DFT results

r2SCAN+rVV10 gives the band of the symmetric C-H stretch of CH3 bonded to N (4 modes per cell) at the reacting site before the step O-Hf(C5H5)(NMe2)2* → O-HfH(C5H5)(NMe2)* + MeN=CH2 (earlier: HfCp(NMe2)3 binds at O-H and loses NMe2 as HNMe2) on SiO$_{2}$(101) (α-cristobalite, 4.9 single silanols/nm²) (simulation cell of 1.6 nm²) (remark: such values missed their lab check in r2SCAN+rVV10) a lowest harmonic frequency in the band of 2946 1/cm and a maximum harmonic wavenumber among the band's modes of 2952 1/cm.